{"formula": "MgHf4N5", "sg": "Immm", "xc": "PET-MAD-S 1.6 (machine-learned potential)", "remark": "without LO-TO splitting", "top zone-centre optical mode [cm⁻¹]": 542}